DFT results

formula; space group; case; functional; result
monoclinic MoZrMg₂N₄; No. 10; -; LAK; DOS within ~0.2 eV of EF 0.418 states/eV per atom
Sc2Fe2Zn; Immm; -; DFT (LDA); "DOS within ~0.2 eV of EF 1.058 states/eV per atom; spin polarisation near the Fermi level -32.52 %; largest local spin magnetic moment μ_spin 1.187 Bohr magnetons"
rhombohedral CuLuO₃; No. 167; with the lattice vectors of LaCuO₃; MS-B86bl; DOS within ~0.2 eV of EF 0.266 states/eV per atom
HfTiCSi; Pm; +3% biaxial strain in the (100) plane; DFT (LDA); DOS within ~0.2 eV of EF 0.409 states/eV per atom
orthorhombic IrB; No. 63; (010) plane strained biaxially by +3%, remaining dimensions unchanged; hybrid DFT (HSE06); "DOS within ~0.2 eV of EF 0.072 states/eV per atom; energy relative to the unstrained structure 41.77 meV atom⁻¹; mean in-plane stress σ∥ (positive = tensile) 18.76 GPa"
hexagonal AlHf₂O; No. 194; -; GAM; DOS within ~0.2 eV of EF 0.489 states/eV per atom
orthorhombic NiIrCa; No. 74; -; optPBE-vdW; DOS within ~0.2 eV of EF 0.748 states/eV per atom
PdAl2Br4Cl2; I4/mmm; -; DFT (PBEsol); DOS within ~0.2 eV of EF 0.301 states/eV per atom